Simulation summary

With HSE06 hybrid DFT, we obtain for triclinic BiRh4P3S4 in P1 (P1 chemical order, 42% hetero-pairs) a theoretical E_g of 1.6 eV.
Calculations on Ga8P4As3Sb in P3m1 (+2% uniaxial strain along [11-20]) with HSE06 hybrid DFT yield a theoretical minimum direct band gap of 0.188 eV.
Calculations on rhombohedral KIF6 in R-3m with PET-MAD-S 1.6 (machine-learned potential) yield a c11 of 33.58 GPa, a c12 of 11.68 GPa, a c13 of 6.64 GPa, a c33 of 30.87 GPa and a c44 of -10.82 GPa.
Calculations on rhombohedral Ir2Sc4Cd in R-3m with HSE03 yield a volume per atom of 20 Å³/atom.
With HSE06+D3, we obtain for CCl3F3Si in C2/m (at 2 GPa) a longest F–X distance (X = first-shell neighbor) of 1.353 Å.
Calculations on orthorhombic Al5Co6Nb in Cmmm with r2SCAN meta-GGA (remark: doubtful) yield a VRH shear modulus G of 105.0 GPa, a Hill Young's modulus E_H of 265.3 GPa, a Voigt-Reuss-Hill Poisson ratio ν_VRH of 0.264, a polycrystalline P-wave velocity of 6.971 km/s, a polycrystalline shear wave velocity of 3.948 km/s and a Debye temperature from elastic constants of 571.8 K.
With SevenNet-l3i5+D3(BJ) (machine-learned potential), we obtain for triclinic C26H8I2F14N2O4 in P-1 a VRH shear modulus G of 4.37 GPa, a Hill Young's modulus E_H of 11.55 GPa and a Voigt-Reuss-Hill Poisson ratio ν_VRH of 0.321.
With MACE-MPA-0 (machine-learned potential), we obtain for rhombohedral HfLa2MgO6 in R-3 a volume per atom of 13 Å³/atom.
With MN15-L, we obtain for tetragonal SnGaMn in I4/mmm (spins antiparallel between neighbouring (110) planes) a N(E) within ~0.4 eV of E_F of 0.444 states/eV per atom and a maximum atom-resolved spin moment of 3.656 μB.
Calculations on tetragonal Al3Ag3Co2 in P4/mmm (P = 2.5 GPa) with DFT (PBEsol) yield an a-axis lattice constant of 3.001 Å, a c-axis lattice parameter of 12.23 Å, a density ρ of 7.878 g/cm3, a ⟨d_NN⟩ of 2.529 Å, a shortest Al–X distance (X in the first shell) of 2.382 Å and a longest Al–X distance (X = first-shell neighbor) of 3.272 Å.
With HISS, we obtain for trigonal NbTiC in P3m1 (P3m1 chemical order, 25% hetero-pairs) a N(E) within ~0.4 eV of E_F of 0.495 states/eV per atom.
Calculations on orthorhombic Co7Fe in Pmmm with rMS-RPBEl (remark: doubtful: it includes the strain energy of another functional's geometry) yield a total-energy difference E − E_Fm-3m of 8.54 meV atom⁻¹.